When SbAsSe3 (space group Pnma) is calculated with HSE06+D3, the theoretical E_gap is 1.29 eV.
We ran DD-r2SCANH with spin-orbit coupling on Ca2Zr3O8 (space group C2/m) and found that its theoretical E_gap is 6.69 eV.
When hexagonal Ta4SrO11 (space group No. 182) is calculated with HSE06, the theoretical E_gap is 5.12 eV.
We ran HSE06 on orthorhombic K2C2O4 (space group No. 55) and found that its theoretical E_gap is 4.38 eV.
When Sc4GeTe3 (space group Pm-3m) is calculated with r2SCAN+rVV10, the theoretical E_gap is 0.00 eV.
We ran r2SCAN on orthorhombic Th2Ge3Sb (space group No. 38) and found that its theoretical E_gap is 0.00 eV.
When monoclinic ordered Ba0.5Ca0.5Br2 (space group No. 13) is calculated with r2SCAN+rVV10, the theoretical E_gap is 5.12 eV.
We ran DD-r2SCANH with spin-orbit coupling on hexagonal GaInO3 and found that its theoretical E_gap is 4.34 eV. In the lab, GaInO3 (β-Ga2O3 type, C2/m) shows a band gap of 3.3 eV (approximate).
When orthorhombic Sc2CaO4 (space group No. 62) is calculated with DD-r2SCANH, the theoretical E_gap is 6.24 eV.
We ran r2SCAN on orthorhombic Ta2NaSe4 (space group No. 44) and found that its theoretical E_gap is 0.00 eV.
We ran r2SCANh on tetragonal BeHg4Se5 (space group No. 82) and found that its theoretical E_gap is 0.60 eV.
When orthorhombic BiCs5O (space group No. 71) is calculated with HSE06+D3, the theoretical E_gap is 0.84 eV.
When orthorhombic GaZnCa (space group No. 44) is calculated with r2SCAN, the theoretical E_gap is 0.00 eV.
When trigonal LuLiTeS (space group No. 156) is calculated with G0W0 with spin-orbit coupling, the theoretical E_gap is 2.86 eV.
When orthorhombic ZnSiAsP (space group No. 24) is calculated with HSE06, the theoretical E_gap is 1.79 eV.
We ran HSE06 on Sm3MnGaS7 (space group P63) (remark: 4f levels left out) and found that its theoretical E_gap is 2.81 eV.
We ran HSE06 on monoclinic HfHg3S2Cl6 (space group No. 14) and found that its theoretical E_gap is 4.04 eV.
We ran r2SCAN on Nb2Mn3Al (space group P63/mmc) and found that its theoretical E_gap is 0.00 eV.
We ran r2SCAN on orthorhombic Hg2MgTb3 (space group No. 65) (remark: 4f levels left out) and found that its theoretical E_gap is 0.00 eV.
When monoclinic ordered Sc0.125Al0.875N (space group No. 8) is calculated with r2SCAN, the theoretical E_gap is 4.65 eV.
When NaInSnSe4 (space group I-4) is calculated with HSE06, the theoretical E_gap is 2.53 eV.
We ran HSE06 on triclinic SrAs2S4 (space group No. 1) and found that its theoretical E_gap is 2.09 eV.
We ran DD-RSH-CAM with spin-orbit coupling on Mg2Cd2TeSe3 (space group C2) and found that its theoretical E_gap is 2.84 eV.
We ran HSE06 on monoclinic ZrSe3 (space group No. 11) and found that its theoretical E_gap is 1.05 eV. Experimentally, it has an optical gap of 1.2 eV (ZrSe3 type, optical absorption).